Computed values

* α-cristobalite SiO2(101) surface with 4.9 single silanol groups per nm², band of the torsion of OH bonded to Si (one mode per cell) at the reacting site after the step O-HfCl3* + iPrOH → O-HfCl2(OiPr)* + HCl (earlier: HfCl4 binds at O-H and loses Cl as HCl), supercell cross-section 1.6 nm²: rev-vdW-DF2 (remark: not checked against measurements; the product may have lower forms) integrated IR absorption intensity per cell, polarised along the surface normal 3.0 km/mol
* Si(111) with adsorbed H covering the rest of the surface, band of the symmetric Si-H stretch of SiH3 bonded to Si (one mode per cell) at the reacting site after the step Si2H6(g) → Si2H5* + H* (at two neighbouring top atoms (bare Si and bare Si)), supercell cross-section 1.2 nm²: PBEsol (remark: not checked against measurements; the product may have lower forms; rough, from few k-points) infrared band strength per cell, summed over the two in-plane axes 12 km/mol
* β-Si3N4(0001) with NH2 and NH coverages of 6.0 and 6.0 nm⁻², band of the scissor of NH2 bonded to Hf and Si (3 modes per cell) at the reacting site before the step N-HfCl3* + N2H4 → N-HfCl2(NHNH2)* + HCl (earlier: HfCl4 binds at N-H and loses Cl as HCl), supercell cross-section 1.5 nm²: PBEsol (remark: not checked against measurements) integrated IR absorption intensity per cell, polarised along the surface normal 27 km/mol
* hydroxylated α-Al2O3(0001) (15.3 bridging OH/nm²), band of the O-H stretch of hydrogen-bonded OH bonded to two Al (the lower in wavenumber of 2 such; one mode per cell) at the reacting site after the step O-H* + O-HfCl3* → (O)2HfCl2* + HCl (earlier: HfCl4 binds at O-H and loses Cl as HCl), supercell cross-section 1.4 nm²: PBEsol (remark: not checked against measurements; the product may have lower forms) integrated IR absorption intensity per cell, polarised along the surface normal 130 km/mol